First-principles data

- Ni3OF5 (Pmn2_1): r2SCAN+U shifted to the HSE06 gap direct-transition absorption onset at α = 1 × 10⁴ cm⁻¹ 3.09 eV, calculated absorption onset relative to the band gap 0.31 eV, direct-transition absorption onset at α = 10 × 10⁴ cm⁻¹ 3.55 eV, optical absorption coefficient for vertical transitions at a wavelength of 589 nm 0.00 per μm, ideal solar conversion efficiency of a 0.5 micron thick PV cell without phonon-assisted absorption 3.5 %
- ZrRh4Zn2Ge (P4/mmm): r2SCAN G 75.9 GPa, Young's modulus of elasticity 202 GPa, Poisson's ratio 0.33, ρ 10.2 g/cm3, B 201 GPa, universal elastic anisotropy (A_U) 0.58
- B2 HgCe: r2SCAN mean Bader effective charge Q_B of Ce 1.31 e, mean Bader effective charge Q_B of Hg -1.31 e
- C12H16AgClN4O6 (P-42_1c): HSE06 calculated band gap 6.64 eV